Calculated properties

* surface-bound CH$_4$ on aluminum-terminated NiAl(100): rev-vdW-DF2 (remark: this method missed its lab check on binding energies) Gibbs free energy change on adsorption (harmonic) at 200 °C and 10 Pa 0.68 eV, Gibbs free energy change on adsorption (harmonic) at 300 °C and 10 Pa 0.83 eV, Gibbs free energy change on adsorption (harmonic) at 400 °C and 10 Pa 0.97 eV
* Al(CH$_3$CH(CH$_2$)CH$_3$)Cl$_2$ adspecies on the (110) surface of Al/Ru-terminated RuAl: optB88-vdW//rev-vdW-DF2 (remark: the same calculation in rev-vdW-DF2 missed its lab check on binding energies) Gibbs free energy change on adsorption (harmonic) at 200 °C and 10 Pa -1.16 eV, Gibbs free energy change on adsorption (harmonic) at 300 °C and 10 Pa -0.87 eV, Gibbs free energy change on adsorption (harmonic) at 400 °C and 10 Pa -0.58 eV
* SiI$_3$CH$_3$ adsorbed on the (131) surface of C54-phase TiSi$_2$ with mixed Si/Ti termination (lattice parameters a < b < c): RPBE//rev-vdW-DF2 (remark: the same calculation in rev-vdW-DF2 missed its lab check on binding energies; an adsorbate has partly split; some starts fell apart, so it may be short-lived) Gibbs free energy change on adsorption (harmonic) at 200 °C and 10 Pa 0.38 eV, Gibbs free energy change on adsorption (harmonic) at 300 °C and 10 Pa 0.63 eV, Gibbs free energy change on adsorption (harmonic) at 400 °C and 10 Pa 0.89 eV
* CHCNH2 adsorbed on Co/Si-terminated CoSi2(110): RPBE//rev-vdW-DF2 (remark: the same calculation in rev-vdW-DF2 missed its lab check on binding energies) Gibbs free energy change on adsorption (harmonic) at 200 °C and 10 Pa -0.68 eV, Gibbs free energy change on adsorption (harmonic) at 300 °C and 10 Pa -0.39 eV, Gibbs free energy change on adsorption (harmonic) at 400 °C and 10 Pa -0.11 eV
* adsorbed HN(CH$_3$)$_2$ on the Al-terminated ZrAl$_3$(110) slab in the D0₂₃ structure: RPBE//rev-vdW-DF2 (remark: the same calculation in rev-vdW-DF2 missed its lab check on binding energies) Gibbs free energy change on adsorption (harmonic) at 200 °C and 10 Pa 0.66 eV, Gibbs free energy change on adsorption (harmonic) at 300 °C and 10 Pa 0.90 eV, Gibbs free energy change on adsorption (harmonic) at 400 °C and 10 Pa 1.15 eV
* Al(CH$_3$CH(CH$_2$)CH$_3$)Cl$_2$ adsorbed at the (10$\bar{1}$1) face of Ni$_2$Al$_3$ with Al termination: rev-vdW-DF2 (remark: this method missed its lab check on binding energies) Gibbs free energy change on adsorption (harmonic) at 200 °C and 10 Pa -1.10 eV, Gibbs free energy change on adsorption (harmonic) at 300 °C and 10 Pa -0.81 eV, Gibbs free energy change on adsorption (harmonic) at 400 °C and 10 Pa -0.54 eV
* HF adsorbed on the Si-terminated HfSi(210) surface (b < c < a): optB88-vdW//rev-vdW-DF2 (remark: the same calculation in rev-vdW-DF2 missed its lab check on binding energies) Gibbs free energy change on adsorption (harmonic) at 200 °C and 10 Pa 0.37 eV, Gibbs free energy change on adsorption (harmonic) at 300 °C and 10 Pa 0.58 eV, Gibbs free energy change on adsorption (harmonic) at 400 °C and 10 Pa 0.79 eV
* PtF$_4$ adsorbed on the Pt (111) facet: r²SCAN+rVV10//rev-vdW-DF2 (remark: the same calculation in rev-vdW-DF2 missed its lab check on binding energies) Gibbs free energy change on adsorption (harmonic) at 200 °C and 10 Pa -2.06 eV, Gibbs free energy change on adsorption (harmonic) at 300 °C and 10 Pa -1.80 eV, Gibbs free energy change on adsorption (harmonic) at 400 °C and 10 Pa -1.54 eV
* CH2CCHNCH2 adsorbed on Al/Cu-terminated θ-CuAl2(101): r²SCAN+rVV10//rev-vdW-DF2 (remark: the same calculation in rev-vdW-DF2 missed its lab check on binding energies) Gibbs free energy change on adsorption (harmonic) at 200 °C and 10 Pa -1.45 eV, Gibbs free energy change on adsorption (harmonic) at 300 °C and 10 Pa -1.13 eV, Gibbs free energy change on adsorption (harmonic) at 400 °C and 10 Pa -0.82 eV
* cod adsorbed on Al/Cu-terminated η2-CuAl(001) (axes b < c < a), cod: 1,5-cyclooctadiene: optB88-vdW//rev-vdW-DF2 (remark: the same calculation in rev-vdW-DF2 missed its lab check on binding energies) Gibbs free energy change on adsorption (harmonic) at 200 °C and 10 Pa -0.19 eV, Gibbs free energy change on adsorption (harmonic) at 300 °C and 10 Pa 0.10 eV, Gibbs free energy change on adsorption (harmonic) at 400 °C and 10 Pa 0.38 eV
* CH3CHO adsorbed on Ir(100): rev-vdW-DF2 (remark: this method missed its lab check on binding energies; some starts fell apart, so it may be short-lived) Gibbs free energy change on adsorption (harmonic) at 200 °C and 10 Pa 0.16 eV, Gibbs free energy change on adsorption (harmonic) at 300 °C and 10 Pa 0.42 eV, Gibbs free energy change on adsorption (harmonic) at 400 °C and 10 Pa 0.69 eV
* Si/Ti-terminated Ti$_5$Si$_3$(0001) with adsorbed HCHO: r²SCAN+rVV10//rev-vdW-DF2 (remark: the same calculation in rev-vdW-DF2 missed its lab check on binding energies; run without spin, with rev-vdW-DF2's change with spin added; the program warned about an electronic state) Gibbs free energy change on adsorption (harmonic) at 200 °C and 10 Pa -2.08 eV, Gibbs free energy change on adsorption (harmonic) at 300 °C and 10 Pa -1.82 eV, Gibbs free energy change on adsorption (harmonic) at 400 °C and 10 Pa -1.56 eV
* CH$_3$ adsorbed on the Rh (100) facet: r²SCAN+rVV10//rev-vdW-DF2 (remark: the same calculation in rev-vdW-DF2 missed its lab check on binding energies) Gibbs free energy change on adsorption (harmonic) at 200 °C and 10 Pa -1.00 eV, Gibbs free energy change on adsorption (harmonic) at 300 °C and 10 Pa -0.76 eV, Gibbs free energy change on adsorption (harmonic) at 400 °C and 10 Pa -0.52 eV